alpha-Ga2O3 (space group R-3c), As on O's site, charge +5, As relaxed off the site, like an interstitial beside a vacancy, no free-carrier scattering, 1e20 defects/cm³ | HSE06 (partly with r2SCAN force constants) + T-matrix and Boltzmann transport (remark: the same calculation in r2SCAN missed its lab check on dopants that give free carriers; rough, as a distortion around the defect is nearly unstable) | ⟨τ_ph-def⁻¹⟩ at 1.5 THz (mass difference only) 0.18 ns⁻¹ | ⟨τ_ph-def⁻¹⟩ at 2 THz (mass difference only) 0.62 ns⁻¹ | ⟨τ_ph-def⁻¹⟩ at 3 THz (mass difference only) 4.1 ns⁻¹ | ⟨τ_ph-def⁻¹⟩ at 4 THz (mass difference only) 9.6 ns⁻¹ | ⟨τ_ph-def⁻¹⟩ at 6 THz (mass difference only) 16 ns⁻¹ | ⟨τ_ph-def⁻¹⟩ at 8 THz (mass difference only) 18 ns⁻¹